First-principles data

crystal & case & method & remark & mag. moment on the HfF$_{5}$ (atomic spheres, 17.03 fs) [Bohr magnetons] & mag. moment on the HfF$_{5}$ (atomic spheres, 38.03 fs) [Bohr magnetons] & mag. moment on the HfF$_{5}$ (atomic spheres, 59.03 fs) [Bohr magnetons] & mag. moment on the HfF$_{5}$ (atomic spheres, 82.43 fs) [Bohr magnetons] & mag. moment on the HfF$_{5}$ (atomic spheres, 106.57 fs) [Bohr magnetons] & mag. moment on the HfF$_{5}$ (atomic spheres, 130.6 fs) [Bohr magnetons] \\
\hline
initially bare amorphous HfO$_{2}$ surface with O replaced by 2 F (5.0 per nm²) & recoil ejection of HfF5 from the surface, recoil of 13.05 eV along the outward normal given to the entire HfF$_{5}$ group with the ligands it shares with neighbours, 1 Hf–F and 4 F–Hf surface bonds, Hf 1.87 Å beneath the top atom, cell area 1.19 nm², 0 K, one trajectory & r2SCAN molecular dynamics & a learned potential made the glass & 0.00 & 0.00 & 0.00 & 0.00 & 0.00 & 0.00 \\